{"compound": "fluorite-type CoSi2", "space_group": "Fm-3m", "method": "DFT (r2SCAN)", "remark": "without LO-TO splitting", "top optical phonon [cm-1]": 349}
{"compound": "zinc-blende NiO", "space_group": "F-43m", "method": "DFT-PBEsol", "density [g/cm³]": 5.826, "mean distance to the nearest neighbour [Å]": 1.905, "lattice constant a [Å]": 4.399, "mean distance from the Ni site to its 4 nearest neighbours [Å]": 1.905, "observed": "NiO (bunsenite, Fm-3m): density 6.7 g/cm³ (synthetic)"}
{"compound": "WMo2Si6", "space_group": "C222", "system": "+2% uniaxial strain along [100]", "method": "DFT-PBE", "energy relative to the unstrained cell [meV/atom]": 5.906, "uniaxial stress, positive in tension [GPa]": 6.729}
{"compound": "hexagonal K5NiAs2 (potassium nickel arsenide)", "space_group": "P6_3/mmc", "method": "DFT-PBE", "largest spin moment on one atom [μB]": 0.630}
{"compound": "Sc3InAlN5", "space_group": "R3m", "system": "+1% uniaxial strain along [1-100]", "method": "PET-OMat-S (machine-learned potential)", "energy relative to the unstrained cell [meV/atom]": 1.021, "uniaxial stress, positive in tension [GPa]": 2.901}
{"compound": "trigonal CeOTe", "space_group": "P3m1", "system": "under biaxial strain of +1.6% in the (11-20) plane, other dimensions fixed", "method": "DFT-PBE", "largest spin moment on one atom [μB]": 0.178, "energy relative to the unstrained cell [meV/atom]": 2.098, "mean in-plane stress, positive in tension [GPa]": 0.851}
{"compound": "rhombohedral Li2TaNbO6 (lithium tantalum niobium oxide)", "space_group": "R-3", "system": "5 GPa", "method": "DFT-PBE", "lattice constant a [Å]": 5.147, "lattice constant c [Å]": 13.74, "density [g/cm³]": 6.065, "mean distance to the nearest neighbour [Å]": 1.965, "shortest distance from O to its first shell of neighbours [Å]": 1.960, "longest distance from O to its first shell of neighbours [Å]": 1.988}
{"compound": "Sb2Te3", "system": "nanosheet", "method": "PBE+D3(BJ)", "electron affinity [eV]": 3.99}
{"compound": "TaNbAl10", "space_group": "P312", "system": "+0.75% biaxial strain in the (0001) plane", "method": "DFT (r2SCAN)", "remark": "doubtful", "density of states within about 0.4 eV of the Fermi level [states/eV per atom]": 0.447}
{"compound": "rhombohedral CaGa2Sb2 (calcium gallium antimonide)", "space_group": "R-3m", "method": "LAK", "computed band gap [eV]": 0.00}
{"compound": "NaLiNb2O6", "space_group": "R3", "method": "revPBE", "computed band gap [eV]": 4.03}
{"compound": "CuPt-ordered GaP0.5As0.5", "space_group": "R3m", "method": "WC", "remark": "without LO-TO splitting", "top optical phonon [cm-1]": 357}
{"compound": "Lu2Mn3Co4", "space_group": "R-3m", "method": "DFT-PBE", "energy of formation [eV/atom]": -0.07}
{"compound": "orthorhombic CsCdF2I", "space_group": "Pmmm", "system": "same cell size and shape as CsPbF2I", "method": "HSE06@PBE", "computed band gap [eV]": 2.68}
{"compound": "trigonal PbSi5Ge6", "space_group": "P3m1", "system": "[0001] axis strained uniaxially by -2%", "method": "DFT-PBE", "lattice constant a [Å]": 4.050, "lattice constant c [Å]": 19.73, "density [g/cm³]": 4.641, "mean distance to the nearest neighbour [Å]": 2.431, "shortest distance from Ge to its first shell of neighbours [Å]": 2.383, "longest distance from Ge to its first shell of neighbours [Å]": 2.736}
{"compound": "cubic EuFeTi2O6 (europium iron titanium oxide)", "space_group": "Fm-3m", "system": "12 GPa", "method": "DFT-PBEsol", "lattice constant a [Å]": 7.532, "density [g/cm³]": 6.210, "mean distance to the nearest neighbour [Å]": 2.039, "mean distance from the Fe site to its 12 nearest neighbours [Å]": 2.663}